Compound  Symmetry  Theory  Result
orthorhombic Sc6Ni5Sn  Cmmm, No. 65  r2SCAN meta-GGA  plasma frequency 4.27 eV; v_F,rms 4.12 ×10⁵ m/s; ρλ 11.8 ×10⁻¹⁶ Ω m²; minimum unscreened plasma frequency 3.99 eV; Drude plasma energy (maximum over directions) 4.74 eV; resistivity–mean free path product along the best axis 10.1 ×10⁻¹⁶ Ω m²
trigonal potassium hexafluorostannate  P-3m1, No. 164  r2SCAN meta-GGA  distance to the convex hull 0.0 meV/atom; cohesive energy 4.13 eV/atom; ρ 3.76 g/cm3; ΔH_f (incl. SOC) -2.986 eV/atom